Calculated properties

According to r2SCAN+rVV10, TlAc₄I₅ (space group C2/m, #12) has an ωp of 2.43 eV, a √⟨v_F²⟩ of 4.52 ×10⁵ m/s, an interconnect figure of merit ρλ of 38.5 ×10⁻¹⁶ Ω m², a minimum unscreened plasma frequency of 1.18 eV, a plasma frequency along the direction where it is highest of 2.86 eV and a figure of merit ρλ along the optimal transport axis of 26.7 ×10⁻¹⁶ Ω m².
According to r2SCAN+U, Sr₆YMn(BO₃)₆ (space group P1̄, #2) has a volume magnetization μ0M of 0.12 T.
According to r2SCAN with spin–orbit coupling, RbLiCu₂Cl₄ (space group I222, #23) has a spin-orbit-induced spin splitting in the valence band of 1 meV, a valence-band spin-splitting coefficient α of 0.05 eV Å and a CB spin splitting of 0.00 meV.
At the DFT-r2SCAN level, ordered Hf₀.₂₅Zr₀.₇₅Pd₃ (space group P4/mmm, #123) shows a 450 nm reflectance of 68 %, a 550 nm reflectance of 63 %, a 633 nm reflectance of 58 % and a 650 nm reflectance of 58 %.